{"compound": "Nb_2 cluster on the bare CoSi2(111) surface, Si-Co-Si trilayer termination", "system": "lowest-energy structure found, unreacted with the surface", "method": "r2SCAN+rVV10", "remark": "this method missed its lab check", "binding energy per atom against isolated adatoms (positive if bound) [eV]": -1.23, "energy to detach one atom as an isolated adatom [eV]": -2.46, "energy per atom relative to the bulk metal [eV]": 0.45, "binding energy per atom against free atoms (positive if bound) [eV]": 6.31}
{"compound": "a 3-atom Fe cluster on bare RuAl(110)", "system": "lowest form found, unreacted with the surface", "method": "DFT-PBEsol", "remark": "the same calculation in r2SCAN+rVV10 missed its lab check", "binding energy per atom against isolated adatoms (positive if bound) [eV]": 0.07, "energy to detach one atom as an isolated adatom [eV]": 0.15, "energy per atom relative to the bulk metal [eV]": 0.85, "binding energy per atom against free atoms (positive if bound) [eV]": 4.81}
{"compound": "Sn_4 on Si(100)-(2×1) fully terminated by H at one H per dimer atom", "system": "lowest-energy structure found, unreacted with the surface", "method": "rev-vdW-DF2", "remark": "the same calculation in r2SCAN+rVV10 missed its lab check; the intact adatom is only metastable; rests on an intact structure that is metastable against reacting with the surface", "binding energy per atom against isolated adatoms (positive if bound) [eV]": 1.30, "energy to detach one atom as an isolated adatom [eV]": 2.09}
{"compound": "5-atom W cluster on bare C54 TiSi2, (001) face", "system": "lowest-energy structure found, unreacted with the surface", "method": "RPBE", "remark": "the same calculation in r2SCAN+rVV10 missed its lab check; rests on an intact structure that is metastable against reacting with the surface; the thin slab distorts; the surface is metastable, as it has a lower form", "binding energy per atom against isolated adatoms (positive if bound) [eV]": 1.33, "energy to detach one atom as an isolated adatom [eV]": 1.57, "energy per atom relative to the bulk metal [eV]": 1.57, "binding energy per atom against free atoms (positive if bound) [eV]": 6.09, "energy to split into adsorbed clusters of 3 and 2 atoms [eV]": 2.38}
{"compound": "magnesium cluster containing 4 atoms, supported on cobalt(0001)", "system": "lowest-energy structure found, unreacted with the surface", "method": "r2SCAN+rVV10", "remark": "this method missed its lab check; a larger cell may hold a lower, longer shape", "binding energy per atom against isolated adatoms (positive if bound) [eV]": -0.08, "energy per atom relative to the bulk metal [eV]": -0.44, "binding energy per atom against free atoms (positive if bound) [eV]": 2.26, "energy to split into adsorbed clusters of 2 and 2 atoms [eV]": -0.12}
{"compound": "a 2-atom Sb cluster on Ru(0001), with a full layer of H in fcc hollows", "system": "lowest form found, unreacted with the surface", "method": "RPBE", "remark": "the same calculation in r2SCAN+rVV10 missed its lab check; includes the adatoms' reaction with the surface's H", "binding energy per atom against isolated adatoms (positive if bound) [eV]": -0.04, "energy to detach one atom as an isolated adatom [eV]": -0.07}
{"compound": "supported Fe cluster of 4 atoms on α-SiO2(101) (cristobalite) with 4.9 single SiOH/nm²", "system": "lowest-energy structure found, unreacted with the surface", "method": "rev-vdW-DF2", "remark": "the same calculation in r2SCAN+rVV10 missed its lab check; may include a change of the surface itself; rests on an intact structure that is metastable against reacting with the surface", "binding energy per atom against isolated adatoms (positive if bound) [eV]": 1.81, "energy to detach one atom as an isolated adatom [eV]": 2.95, "energy per atom relative to the bulk metal [eV]": 2.57, "binding energy per atom against free atoms (positive if bound) [eV]": 2.47, "energy to split into adsorbed clusters of 2 and 2 atoms [eV]": 2.86}
{"compound": "adsorbed antimony cluster of 6 atoms on clean InP(110)", "system": "lowest-energy structure found, unreacted with the surface", "method": "rev-vdW-DF2", "remark": "the same calculation in r2SCAN+rVV10 missed its lab check", "binding energy per atom against isolated adatoms (positive if bound) [eV]": 0.81, "energy to detach one atom as an isolated adatom [eV]": 1.31, "binding energy per atom against free atoms (positive if bound) [eV]": 2.99, "energy to split into adsorbed clusters of 4 and 2 atoms [eV]": 1.12, "energy to split into adsorbed clusters of 3 and 3 atoms [eV]": 1.88}
{"compound": "2-atom tin cluster adsorbed on the hydrogen-passivated 4H-SiC(0001) surface (one H per outermost Si)", "system": "lowest-energy structure found, unreacted with the surface", "method": "HSE06+D3(BJ)//r2SCAN+rVV10", "remark": "the same calculation in r2SCAN+rVV10 missed its lab check", "binding energy per atom against isolated adatoms (positive if bound) [eV]": 0.90, "energy to detach one atom as an isolated adatom [eV]": 1.79, "binding energy per atom against free atoms (positive if bound) [eV]": 1.55}
{"compound": "adsorbed zinc cluster of 6 atoms on clean TiC(100)", "system": "lowest-energy structure found, unreacted with the surface", "method": "RPBE", "remark": "the same calculation in r2SCAN+rVV10 missed its lab check; a larger cell may hold a lower, longer shape", "binding energy per atom against isolated adatoms (positive if bound) [eV]": 0.39, "energy to detach one atom as an isolated adatom [eV]": 0.47, "energy per atom relative to the bulk metal [eV]": 0.31, "binding energy per atom against free atoms (positive if bound) [eV]": 0.43, "energy to split into adsorbed clusters of 4 and 2 atoms [eV]": 0.68, "energy to split into adsorbed clusters of 3 and 3 atoms [eV]": 0.64}
{"compound": "a 4-atom Pd cluster on bare ZrN(100)", "system": "lowest form found, unreacted with the surface", "method": "r2SCAN+rVV10", "remark": "this method missed its lab check; the program warned about an electronic state", "binding energy per atom against isolated adatoms (positive if bound) [eV]": 0.42, "energy to detach one atom as an isolated adatom [eV]": 0.78, "binding energy per atom against free atoms (positive if bound) [eV]": 3.89, "energy to split into adsorbed clusters of 2 and 2 atoms [eV]": 0.69}
{"compound": "manganese cluster containing 5 atoms, supported on rhodium(111)", "system": "lowest-energy structure found, unreacted with the surface", "method": "r2SCAN+rVV10", "remark": "this method missed its lab check; the slab's magnetism may be an artefact", "binding energy per atom against isolated adatoms (positive if bound) [eV]": 0.14, "energy to detach one atom as an isolated adatom [eV]": 0.30, "binding energy per atom against free atoms (positive if bound) [eV]": 3.86, "energy to split into adsorbed clusters of 3 and 2 atoms [eV]": 0.39}
{"compound": "Zn_n cluster (n = 6) on a clean wurtzite ZnO(10-10) slab", "system": "lowest-energy structure found, unreacted with the surface", "method": "DFT-PBEsol", "remark": "the same calculation in r2SCAN+rVV10 missed its lab check; a larger cell may hold a lower, longer shape", "binding energy per atom against isolated adatoms (positive if bound) [eV]": 0.16, "energy to detach one atom as an isolated adatom [eV]": 0.22, "energy per atom relative to the bulk metal [eV]": 0.51, "binding energy per atom against free atoms (positive if bound) [eV]": 1.07, "energy to split into adsorbed clusters of 4 and 2 atoms [eV]": 0.46, "energy to split into adsorbed clusters of 3 and 3 atoms [eV]": 1.08}
{"compound": "Al_2 on a bare (110)-oriented rutile TiO2 substrate", "system": "lowest-energy structure found, unreacted with the surface", "method": "rev-vdW-DF2", "remark": "the same calculation in r2SCAN+rVV10 missed its lab check; an atom lies within the surface; the lowest form lies wholly beneath the top layer; the intact adatom is only metastable; the program warned about an electronic state; depends on the slab's thickness", "binding energy per atom against isolated adatoms (positive if bound) [eV]": -0.14, "energy to detach one atom as an isolated adatom [eV]": -0.28}
{"compound": "antimony cluster containing 3 atoms, supported on platinum(111)", "system": "lowest-energy structure found, unreacted with the surface", "method": "DFT-PBEsol", "remark": "the same calculation in r2SCAN+rVV10 missed its lab check; a larger cell may hold a lower, longer shape", "binding energy per atom against isolated adatoms (positive if bound) [eV]": -0.29, "energy to detach one atom as an isolated adatom [eV]": -0.44, "binding energy per atom against free atoms (positive if bound) [eV]": 4.85}
{"compound": "adsorbed Zn2 cluster on the basal plane of monolayer 1T-PtSe2", "system": "lowest-energy structure found, unreacted with the surface", "method": "DFT-PBEsol", "remark": "the same calculation in r2SCAN+rVV10 missed its lab check", "binding energy per atom against isolated adatoms (positive if bound) [eV]": 0.11, "energy to detach one atom as an isolated adatom [eV]": 0.22, "energy per atom relative to the bulk metal [eV]": 1.11, "binding energy per atom against free atoms (positive if bound) [eV]": 0.48}